Computed values

the gas-phase dissociation GaMe(OEt) → GaMe + OEt was studied in ωB97M-V//ωB97X-D3(BJ) (remark: not checked against measurements; a structure keeps a stray imaginary mode), where its bond cleavage energy at 0 K equals 2.16 eV.
Within LAK on r²SCAN geometries, an In atom (bonded to 4 O; to 5 O without the defect; 2.54 Å from the defect) at an O vacancy holding one H (charge +1; as H on metal; the missing O was bonded to 4 In; nearest metals In at 2.2 Å, In at 2.3 Å, In at 2.5 Å, In at 2.5 Å and Ga at 3.5 Å) in low-density a-InGaZnO4 (ρ = 5.53 g/cm³) (remark: such values missed their lab check, which had only other elements; a learned potential made the glass) is found to have a nuclear quadrupole interaction constant C_Q(¹¹⁵In) of 284 MHz.
O-site N near the a-Al2O3/a-InGaZnO4 interface (2.7 Å into the a-InGaZnO4 from interface 2) was studied in HISS (remark: one site in one model; a metastable level in HSE06; the glass itself may hold the carrier; includes a wider rearrangement of the stack; the same calculation in HSE06 missed its lab check), where its E(+2/+1) − EV, with EV of amorphous InGaZnO4 equals 2.70 eV and its E(+1/0) − EV, with EV of amorphous InGaZnO4 equals 3.35 eV.
wurtzite-structure AlN with 18.8% cation-site occupancy by silicon and 6.25% charge-compensating metal-site vacancies (zero external stress, random alloy modelled by one Al36Si9N48 SQS) was studied in LDA (remark: the same calculation in r2SCAN+rVV10 missed its lab check), where its thickness-extensional coupling factor squared, k_t² equals 8.3 %.